Relaxed structures from a DFT study of N on As's site at the B core of the 90° Shockley partial in BAs (F-43m)

They can include metastable forms and reference structures, such as a clean host or a free molecule. Learned potentials proposed many of the starting structures, and made any amorphous part.

The defect in the dipole's cell (As287B288N, charge +2), relaxed in r2SCAN:
576
Lattice="16.5858 -16.6472 0.0114 18.557 16.6472 -0.0169 0 0 13.5337" pbc="T T T"
As 17.327 -14.202 0.025
B 19.245 -13.496 0.025
As 13.285 -11.437 0.017
As 19.157 -11.422 0.016
B 15.239 -10.735 0.018
B 21.079 -10.707 0.012
As 9.28 -8.674 0.017
As 21.045 -8.652 0.008
As 15.202 -8.649 0.013
B 17.162 -7.965 0.012
As 17.18 -5.885 0.011
As 22.991 -5.922 0.002
B 24.937 -5.27 0.019
B 7.261 -5.162 0.011
B 13.261 -5.165 0.008
B 19.144 -5.204 0.007
As 24.967 -3.217 0.028
As 7.196 -3.066 0.006
As 13.341 -3.072 0.01
As 19.226 -3.127 0.007
B 21.198 -2.452 -0.001
B 3.215 -2.43 0.026
B 15.355 -2.41 0.008
As 15.574 -0.333 0.022
B 0.987 0.354 0.035
B 17.558 0.351 0.003
As 17.79 2.425 0.008
As 29.995 2.377 0.017
As 6.493 2.487 0.012
B 25.822 3.015 0.035
B 19.778 3.116 0.004
B 31.938 3.13 0.011
B 14.004 3.183 0.002
As 25.846 5.135 0.016
As 13.995 5.222 0.037
As 19.88 5.193 0.007
As 8.388 5.275 0.001
B 27.837 5.848 0.005
B 15.966 5.902 0.031
B 21.866 5.874 0.009
As 10.283 7.913 0.045
As 16.038 7.956 0.009
As 21.903 7.963 0.007
B 12.189 8.636 0.017
B 17.983 8.653 0.005
B 23.874 8.657 0.012
As 12.182 10.671 0.031
As 17.97 10.727 0.002
As 23.861 10.756 0.005
B 14.101 11.366 -0.005
B 19.911 11.428 0.003
As 19.834 13.508 0.003
B 15.94 14.176 -0.007
B 26.907 -2.586 0.108
As 2.988 -0.337 0.066
B 6.749 0.398 0.086
As 12.058 2.642 0.05
B 11.609 0.647 0.331
B 10.406 5.838 0.263
As 27.214 -0.59 0.413
B 9.964 0.64 1.013
As 29.491 -0.558 1.543
As 9.366 2.631 1.533
As 10.307 -2.994 1.592
B 7.366 5.957 1.641
As 14.406 -14.211 1.712
B 16.336 -13.499 1.715
As 16.237 -11.424 1.709
As 22.044 -11.4 1.693
B 12.255 -10.778 1.708
B 18.177 -10.731 1.707
As 12.235 -8.664 1.7
As 18.138 -8.656 1.702
As 23.939 -8.657 1.677
B 8.29 -7.96 1.71
B 14.21 -7.963 1.706
B 20.082 -7.965 1.699
B 25.883 -8.006 1.693
As 25.877 -5.982 1.703
As 14.228 -5.865 1.705
As 20.097 -5.898 1.699
As 8.292 -5.833 1.698
B 16.212 -5.191 1.704
B 22.047 -5.223 1.695
B 10.281 -5.116 1.651
As 22.114 -3.156 1.696
As 4.242 -3.102 1.719
As 16.295 -3.107 1.707
B 29.701 -2.585 1.696
B 24.066 -2.499 1.713
B 6.2 -2.364 1.73
B 18.285 -2.427 1.699
B 12.383 -2.334 1.681
As 18.482 -0.351 1.69
As 24.239 -0.413 1.68
B 20.483 0.34 1.665
B 33.23 0.348 1.685
B 14.695 0.372 1.725
As 14.897 2.447 1.701
As 20.742 2.41 1.689
As 3.64 2.454 1.71
B 28.87 2.984 1.705
B 16.857 3.124 1.699
B 22.777 3.074 1.691
B 5.521 3.192 1.69
B 11.17 3.642 1.656
As 28.826 5.124 1.696
As 16.946 5.197 1.696
As 22.854 5.167 1.696
N 11.205 5.301 1.683
B 12.795 5.817 1.691
B 24.856 5.835 1.717
B 18.913 5.888 1.696
As 13.092 7.907 1.702
As 18.96 7.965 1.696
As 24.876 7.957 1.703
B 15.051 8.604 1.695
B 20.92 8.66 1.696
As 15.05 10.682 1.696
As 20.908 10.746 1.696
B 16.979 11.398 1.693
B 22.864 11.456 1.697
As 16.911 13.477 1.687
B 18.825 14.192 1.692
As 18.614 16.289 1.698
B 27.805 -5.324 1.752
As 27.799 -3.296 1.797
As 12.728 -0.255 1.77
B 3.964 0.374 1.771
As 26.737 2.314 1.776
As 6.031 -0.266 1.869
B 26.193 0.282 1.939
As 9.843 -0.209 3.022
B 10.412 5.846 3.077
B 8.356 3.275 3.244
B 9.404 -2.281 3.287
As 32.277 -0.383 3.344
B 23.304 0.3 3.343
B 30.235 0.31 3.316
As 12.009 2.566 3.332
As 8.401 5.286 3.256
As 10.285 7.921 3.327
As 17.331 -14.202 3.406
B 19.246 -13.492 3.409
As 13.28 -11.444 3.398
As 19.155 -11.424 3.399
B 15.237 -10.74 3.399
B 21.08 -10.724 3.389
As 9.278 -8.678 3.399
As 15.202 -8.654 3.395
As 21.042 -8.667 3.388
B 17.161 -7.968 3.394
B 22.976 -7.989 3.372
B 11.248 -7.948 3.387
As 17.181 -5.888 3.392
As 22.976 -5.948 3.383
As 11.257 -5.826 3.369
B 24.919 -5.327 3.387
B 13.25 -5.15 3.396
B 19.143 -5.204 3.39
B 7.309 -5.107 3.399
As 24.931 -3.307 3.396
As 30.639 -3.214 3.406
As 19.224 -3.13 3.388
As 7.298 -2.968 3.392
As 13.308 -3.049 3.403
B 3.198 -2.435 3.402
B 15.339 -2.403 3.402
B 21.188 -2.449 3.384
As 21.351 -0.372 3.369
As 2.97 -0.34 3.417
As 15.555 -0.327 3.438
B 0.995 0.356 3.393
B 11.775 0.445 3.423
B 17.564 0.352 3.407
As 17.795 2.426 3.39
As 23.713 2.361 3.413
As 29.964 2.386 3.378
As 6.475 2.553 3.39
B 13.969 3.144 3.389
B 19.786 3.114 3.384
B 31.926 3.12 3.379
As 25.84 5.129 3.434
As 13.978 5.199 3.354
As 19.884 5.194 3.384
B 27.837 5.841 3.396
B 15.956 5.886 3.358
B 21.872 5.877 3.386
As 16.031 7.946 3.382
As 21.911 7.971 3.386
B 12.192 8.635 3.393
B 17.978 8.647 3.383
B 23.888 8.673 3.391
As 12.187 10.664 3.417
As 17.966 10.721 3.383
As 23.886 10.787 3.385
B 14.099 11.375 3.394
B 19.905 11.423 3.384
As 19.825 13.501 3.382
B 15.937 14.177 3.377
B 26.826 -2.599 3.506
B 25.812 3.008 3.477
B 6.923 0.56 3.695
As 26.513 -0.595 3.812
B 8.566 0.56 4.404
As 24.225 -0.572 4.928
As 9.196 2.524 4.926
As 10.291 -2.992 5.036
B 33.222 0.347 5.047
As 11.188 5.224 4.983
B 7.428 5.948 5.001
As 14.392 -14.214 5.091
B 16.328 -13.505 5.096
As 16.233 -11.428 5.093
As 22.071 -11.393 5.072
B 12.28 -10.746 5.09
B 18.174 -10.736 5.09
As 18.135 -8.662 5.086
As 23.949 -8.665 5.053
As 12.25 -8.648 5.08
B 8.287 -7.964 5.091
B 14.219 -7.954 5.086
B 20.078 -7.976 5.08
B 25.896 -8.044 5.054
As 25.887 -5.993 5.075
As 14.236 -5.863 5.082
As 20.089 -5.913 5.081
As 8.29 -5.84 5.086
B 27.811 -5.315 5.118
B 16.218 -5.191 5.084
B 22.034 -5.248 5.075
B 10.273 -5.117 5.064
As 22.083 -3.197 5.076
As 4.223 -3.12 5.086
As 16.305 -3.111 5.085
B 24.024 -2.587 5.072
B 29.66 -2.512 5.086
B 6.161 -2.368 5.083
B 18.293 -2.426 5.082
B 12.333 -2.326 5.109
As 29.479 -0.414 5.054
As 18.495 -0.35 5.09
B 20.474 0.345 5.07
B 3.846 0.372 5.124
B 14.573 0.377 5.14
As 14.878 2.443 5.086
As 20.729 2.417 5.081
As 3.64 2.462 5.089
B 16.849 3.118 5.077
B 22.747 3.095 5.083
B 28.952 3.088 5.097
B 5.534 3.209 5.086
B 11.137 3.178 5.056
As 16.928 5.194 5.064
As 22.843 5.18 5.083
As 28.876 5.177 5.084
B 13.119 5.888 5.078
B 18.904 5.883 5.068
B 24.842 5.858 5.101
As 13.143 7.942 5.081
As 18.956 7.961 5.074
As 24.87 7.966 5.087
B 15.08 8.631 5.076
B 20.917 8.652 5.077
As 15.071 10.689 5.076
As 20.903 10.738 5.075
B 16.991 11.412 5.075
B 22.856 11.442 5.076
As 16.921 13.488 5.071
B 18.837 14.199 5.074
As 18.63 16.294 5.062
As 27.797 -3.281 5.158
As 5.797 -0.285 5.174
As 12.49 -0.226 5.227
As 26.985 2.348 5.166
B 27.529 0.304 5.327
As 8.674 -0.263 6.407
As 11.269 -5.845 6.75
B 9.14 -2.325 6.666
As 21.43 -0.381 6.728
As 32.356 -0.375 6.749
B 23.483 0.299 6.7
B 30.414 0.304 6.715
As 23.751 2.37 6.745
B 8.355 3.252 6.658
As 8.334 5.278 6.708
B 10.257 5.939 6.712
As 10.257 7.963 6.75
As 17.33 -14.201 6.791
B 19.249 -13.496 6.791
As 13.286 -11.437 6.785
As 19.167 -11.422 6.778
B 15.241 -10.734 6.786
B 21.096 -10.709 6.767
As 9.28 -8.674 6.784
As 21.05 -8.654 6.77
As 15.203 -8.648 6.781
B 11.253 -7.957 6.769
B 17.163 -7.965 6.779
B 22.99 -7.976 6.753
As 17.18 -5.885 6.778
As 22.994 -5.927 6.765
B 24.944 -5.287 6.774
B 7.258 -5.169 6.778
B 13.26 -5.164 6.772
B 19.145 -5.205 6.775
As 24.971 -3.228 6.79
As 30.641 -3.227 6.761
As 7.191 -3.075 6.77
As 13.338 -3.07 6.77
As 19.226 -3.128 6.775
B 21.199 -2.454 6.767
B 3.217 -2.429 6.793
B 15.354 -2.41 6.774
As 2.988 -0.336 6.833
As 15.572 -0.334 6.785
B 0.988 0.356 6.801
B 6.744 0.392 6.848
B 17.556 0.352 6.768
As 17.789 2.427 6.772
As 29.996 2.377 6.784
As 6.495 2.485 6.773
As 12.066 2.558 6.787
B 25.821 3.014 6.803
B 19.777 3.116 6.77
B 31.938 3.13 6.778
B 14.001 3.175 6.774
As 25.844 5.135 6.784
As 14.073 5.226 6.773
As 19.875 5.193 6.767
B 27.836 5.848 6.773
B 16.013 5.899 6.769
B 21.862 5.874 6.772
As 16.049 7.962 6.77
As 21.901 7.962 6.772
B 12.194 8.629 6.775
B 17.991 8.657 6.768
B 23.872 8.654 6.778
As 12.183 10.669 6.795
As 17.975 10.731 6.768
As 23.859 10.753 6.771
B 14.105 11.368 6.761
B 19.914 11.431 6.769
As 19.836 13.51 6.769
B 15.942 14.177 6.76
B 26.908 -2.59 6.874
B 11.605 0.575 7.06
As 27.214 -0.592 7.179
B 9.951 0.565 7.762
As 29.491 -0.559 8.31
As 9.327 2.54 8.296
As 23.939 -8.657 8.443
B 10.279 -5.119 8.418
As 10.304 -2.999 8.358
B 12.384 -2.346 8.449
As 24.24 -0.42 8.447
B 20.482 0.341 8.432
B 11.182 3.302 8.448
B 7.38 5.961 8.409
As 14.408 -14.21 8.479
B 16.339 -13.499 8.482
As 16.244 -11.423 8.475
As 22.053 -11.4 8.459
B 12.255 -10.778 8.475
B 18.188 -10.731 8.473
As 12.235 -8.663 8.467
As 18.143 -8.657 8.469
B 8.288 -7.961 8.477
B 14.21 -7.961 8.473
B 20.088 -7.969 8.466
B 25.883 -8.019 8.46
As 25.879 -5.99 8.47
As 14.227 -5.861 8.472
As 20.101 -5.901 8.465
As 8.29 -5.835 8.465
B 27.807 -5.329 8.519
B 16.211 -5.19 8.47
B 22.053 -5.229 8.461
As 22.116 -3.16 8.462
As 4.244 -3.102 8.486
As 16.294 -3.107 8.473
B 29.702 -2.587 8.463
B 24.07 -2.511 8.479
B 6.203 -2.365 8.497
B 18.284 -2.426 8.465
As 12.729 -0.274 8.533
As 18.48 -0.35 8.456
B 33.232 0.349 8.452
B 3.967 0.375 8.538
B 14.694 0.366 8.491
As 26.737 2.313 8.543
As 14.901 2.443 8.467
As 20.74 2.412 8.455
As 3.644 2.455 8.477
B 28.87 2.984 8.472
B 16.86 3.124 8.466
B 22.775 3.074 8.458
B 5.529 3.191 8.456
As 28.826 5.124 8.463
As 16.96 5.198 8.463
As 22.848 5.167 8.463
As 11.208 5.303 8.457
B 24.852 5.834 8.484
B 13.143 5.929 8.462
B 18.92 5.889 8.463
As 13.158 7.967 8.469
As 18.962 7.967 8.462
As 24.874 7.956 8.47
B 15.089 8.652 8.462
B 20.921 8.66 8.463
As 15.072 10.709 8.463
As 20.909 10.747 8.463
B 16.994 11.416 8.46
B 22.864 11.456 8.464
As 16.918 13.487 8.454
B 18.832 14.2 8.459
As 18.618 16.294 8.465
As 27.8 -3.299 8.564
As 6.033 -0.266 8.636
B 26.194 0.28 8.706
As 9.849 -0.23 9.797
B 8.36 3.274 10.02
B 22.981 -7.992 10.146
As 11.256 -5.825 10.138
B 21.188 -2.45 10.15
B 9.403 -2.293 10.061
As 21.351 -0.373 10.135
As 32.278 -0.382 10.111
B 23.304 0.298 10.107
B 30.236 0.31 10.083
As 29.965 2.386 10.144
As 12.029 2.488 10.137
B 31.926 3.12 10.145
As 8.342 5.295 10.088
As 19.828 13.504 10.149
B 15.939 14.179 10.144
As 17.333 -14.2 10.174
B 19.25 -13.492 10.176
As 13.282 -11.443 10.164
As 19.166 -11.424 10.17
B 15.239 -10.739 10.164
B 21.097 -10.726 10.167
As 9.278 -8.678 10.166
As 15.203 -8.653 10.161
As 21.047 -8.668 10.159
B 17.163 -7.968 10.16
B 11.248 -7.947 10.155
As 22.979 -5.952 10.154
As 17.182 -5.888 10.158
B 24.925 -5.343 10.165
B 19.144 -5.205 10.156
B 7.308 -5.109 10.167
B 13.249 -5.149 10.167
As 24.934 -3.317 10.168
As 30.64 -3.211 10.174
As 19.224 -3.13 10.154
As 7.298 -2.971 10.161
As 13.307 -3.047 10.178
B 3.201 -2.433 10.17
B 15.338 -2.403 10.17
As 2.974 -0.338 10.185
As 15.554 -0.328 10.207
B 0.998 0.359 10.162
B 11.79 0.404 10.21
B 17.563 0.353 10.174
As 17.795 2.428 10.159
As 23.713 2.36 10.178
As 6.474 2.555 10.165
B 25.811 3.008 10.243
B 13.977 3.141 10.154
B 19.785 3.114 10.152
As 25.839 5.129 10.201
As 14.06 5.207 10.153
As 19.88 5.195 10.157
B 27.836 5.841 10.163
B 16.005 5.887 10.154
B 21.869 5.877 10.157
B 10.258 5.962 10.176
As 10.257 7.98 10.159
As 16.044 7.954 10.154
As 21.91 7.971 10.154
B 12.198 8.63 10.168
B 17.987 8.652 10.154
B 23.887 8.673 10.158
As 12.189 10.664 10.187
As 17.971 10.727 10.152
As 23.886 10.786 10.153
B 14.103 11.379 10.162
B 19.909 11.426 10.152
B 26.827 -2.601 10.273
B 6.928 0.562 10.464
As 26.513 -0.597 10.579
B 8.573 0.56 11.176
As 24.224 -0.572 11.693
As 9.198 2.528 11.701
As 23.948 -8.663 11.839
As 12.25 -8.648 11.846
B 20.078 -7.976 11.848
As 20.089 -5.913 11.848
B 22.034 -5.248 11.843
B 10.274 -5.116 11.836
As 22.083 -3.197 11.842
As 10.292 -2.99 11.813
B 24.024 -2.587 11.839
B 18.293 -2.426 11.848
As 29.479 -0.414 11.821
B 20.474 0.345 11.836
B 33.222 0.347 11.815
As 20.729 2.417 11.848
B 16.851 3.119 11.849
B 22.747 3.095 11.849
B 11.139 3.18 11.824
B 13.121 5.891 11.843
B 7.423 5.95 11.823
As 18.957 7.962 11.847
B 15.081 8.632 11.846
B 20.918 8.653 11.847
As 15.072 10.69 11.845
As 20.904 10.739 11.844
B 16.991 11.413 11.843
B 22.858 11.444 11.844
As 16.921 13.489 11.838
B 18.837 14.199 11.841
As 18.63 16.294 11.829
As 14.392 -14.214 11.858
B 16.329 -13.505 11.863
As 16.233 -11.428 11.859
As 22.069 -11.393 11.875
B 12.28 -10.746 11.856
B 18.174 -10.736 11.857
As 18.135 -8.662 11.853
B 8.287 -7.964 11.859
B 14.219 -7.955 11.852
B 25.894 -8.041 11.88
As 25.887 -5.991 11.879
As 14.236 -5.863 11.85
As 8.291 -5.839 11.854
B 27.811 -5.314 11.891
B 16.218 -5.191 11.85
As 27.797 -3.281 11.926
As 4.225 -3.119 11.855
As 16.305 -3.111 11.852
B 29.66 -2.512 11.854
B 6.164 -2.366 11.852
B 12.334 -2.323 11.895
As 5.804 -0.283 11.945
As 18.495 -0.35 11.856
B 3.85 0.372 11.893
B 14.576 0.378 11.911
As 26.984 2.348 11.931
As 14.883 2.444 11.857
As 3.64 2.462 11.859
B 28.952 3.088 11.863
B 5.532 3.21 11.862
As 11.189 5.228 11.904
As 16.929 5.195 11.861
As 22.843 5.18 11.851
As 28.876 5.177 11.85
B 18.904 5.884 11.854
B 24.842 5.858 11.868
As 13.145 7.944 11.857
As 24.87 7.967 11.854
As 12.496 -0.22 12.021
B 27.529 0.305 12.093
As 8.69 -0.233 13.192
B 9.146 -2.307 13.443
B 8.344 3.258 13.433
B 11.254 -7.958 13.536
B 22.984 -7.97 13.528
As 11.27 -5.846 13.518
As 30.641 -3.229 13.53
As 21.43 -0.381 13.494
As 32.355 -0.376 13.515
B 23.483 0.301 13.465
B 30.413 0.304 13.482
As 23.752 2.371 13.511
